DFT results

According to r2SCAN-D4//ωB97X-D3(BJ), gaseous ReBr (name: rhenium monobromide) (remark: a ground state's spin is unsure) has an electronic energy of the quintet relative to the septet of 0.41 eV. According to PBE0-D3(BJ)//ωB97X-D3(BJ), gaseous Cr(PF3) (name: (trifluorophosphine)chromium) (remark: the quintet is spin-contaminated, so the true gap may differ much) has an electronic energy of the quintet relative to the septet of 0.73 eV. At the ωB97M-V//ωB97X-D3(BJ) level, gaseous CrBr⁻ (septet, anion of: chromium monobromide) (remark: the quintet is spin-contaminated, so the true gap may differ much; a ground state's spin is unsure) shows an electronic energy of the quintet relative to the septet of 0.07 eV. According to ωB97M-V//ωB97X-D3(BJ), gaseous MoI⁻ (septet, anion of: molybdenum monoiodide) (remark: the quintet is spin-contaminated, so the true gap may differ much) has an electronic energy of the quintet relative to the septet of 0.25 eV. At the B2GP-PLYP-D3(BJ)//ωB97X-D3(BJ) level, gaseous Mo(EtCp)⁻ (septet, anion of: (ethylcyclopentadienyl)molybdenum) (remark: the quintet is spin-contaminated, so the true gap may differ much) shows an electronic energy of the quintet relative to the septet of 0.54 eV. According to B2GP-PLYP-D3(BJ)//ωB97X-D3(BJ), gaseous Mn(OAc) (name: (acetato)manganese) (remark: the quintet is spin-contaminated, so the true gap may differ much) has an electronic energy of the quintet relative to the septet of 0.59 eV. At the PBE0-D3(BJ)//ωB97X-D3(BJ) level, gaseous CrCl⁻ (septet, anion of: chromium monochloride) (remark: the quintet is spin-contaminated, so the true gap may differ much; a ground state's spin is unsure) shows an electronic energy of the quintet relative to the septet of 0.26 eV. According to B2GP-PLYP-D3(BJ)//ωB97X-D3(BJ), gaseous Mn(OAc)2⁻ (septet, anion of: bis(acetato)manganese) (remark: a ground state's spin is unsure) has an electronic energy of the quintet relative to the septet of 0.25 eV. At the PBE0-D3(BJ)//ωB97X-D3(BJ) level, gaseous MnF (name: manganese monofluoride) (remark: the quintet is spin-contaminated, so the true gap may differ much) shows an electronic energy of the quintet relative to the septet of 0.67 eV. At the ωB97M-V//ωB97X-D3(BJ) level, gaseous Mo(PH3) (name: (phosphine)molybdenum) (remark: the quintet is spin-contaminated, so the true gap may differ much; a species has a lower, rearranged form) shows an electronic energy of the quintet relative to the septet of 0.25 eV.